{"formula": "tetragonal ScZrSi₂P₂", "sg": "P4mm, no. 99", "xc": "WC", "density of states within about 0.2 eV of the Fermi level [states/eV per atom]": 0.484}
{"formula": "trigonal NaFeO₆Cl", "sg": "P312, no. 149", "xc": "hybrid DFT (HSE06)", "volume [Å³ per atom]": 10.8}
{"formula": "Ba2CdSeO6", "sg": "Fm-3m", "xc": "MN12-SX", "computed smallest direct gap [eV]": 2.063}
{"formula": "trigonal Hf₂Ti₂C", "sg": "P-3m1, no. 164", "xc": "hybrid DFT (HSE06)", "volume [Å³ per atom]": 17.1}
{"formula": "tetragonal Hf₅Pt₃", "sg": "P-4m2, no. 115", "case": "+3% uniaxial strain along [001]", "xc": "PET-MAD-S 1.6 (machine-learned potential)", "volume [Å³ per atom]": 18.7}
{"formula": "WC-type RuB", "case": "-2% biaxial strain in the (10-10) plane", "xc": "DFT-PBEsol", "volume [Å³ per atom]": 9.7}
{"formula": "tetragonal YZrIr₂Al", "sg": "I-4m2, no. 119", "case": "+2.4% uniaxial strain along [001]", "xc": "r²SCAN+SOC", "volume [Å³ per atom]": 20.0}
{"formula": "tetragonal SrCoRuGe₂", "sg": "I-4m2, no. 119", "xc": "r²SCAN+rVV10", "density of states within about 0.2 eV of the Fermi level [states/eV per atom]": 0.492}